Calculated properties

Crystal, System, Method, Remark, Result
cyclo[CCCHCH(O)CH]* on Ir(100), -, rev-vdW-DF2, -, shortest O–Ir bond length between adsorbate and surface 2.20 Å; shortest C–Ir bond length between adsorbate and surface 2.06 Å; intramolecular O–C bond length of the adsorbed species 1.50 Å; maximum C-H bond length within the adsorbate 1.10 Å; longest C-C bond length in the adsorbate 1.54 Å
V_O defect in the interface region of a-La2O3 on a-SiO2, "1.2 Å into the amorphous SiO2 from interface 1, total charge 0, reaction: Si-Si + a free H atom → Si• + H-Si, or a bridge of H", DFT-r2SCAN, one path at one site in one model; may include a change elsewhere in the stack; not checked against measurements, backward barrier 1.27 eV
excess nitrogen atom in a-Ti35Si22N43, "in one cell, at the highest saddle of the easiest endless path, with nearby atoms Si 1.81, Ti 1.93, Ti 1.95, Si 1.98 Å away, without zero-point energy", PBEsol on rescaled r2SCAN geometries, "not checked against measurements; exchange with the host's own atoms wasn't searched, and may be easier; for H in metallic glasses such barriers are mostly above the measured ones; a learned potential made the glass", "activation energy of permeability (per atom, from N2 gas) 0.07 eV; Ea for diffusion 1.63 eV"
amorphous Ga-Zn oxide (Ga:Zn = 1:1), "Ga atom (bonded to 4 O; 3.35 Å from the defect) at an O vacancy (charge +2; the missing O was bonded to 1 Ga and 3 Zn; nearest metals Ga at 2.2 Å, Zn at 2.7 Å, Zn at 2.8 Å, Zn at 2.8 Å and Zn at 3.1 Å)", DFT-r2SCAN, "not checked against measurements; a learned potential made the glass; includes a lasting rearrangement of the glass; without the cell's charged background, about 0.2 eV higher per unit of positive charge; with the core hole its sign may differ", "Ga 1s binding energy shift in the initial-state approximation, relative to the Ga mean in the pristine film -0.09 eV; initial-state contribution to the Ga 1s binding energy shift, referenced to the same atom with no defect present 0.10 eV"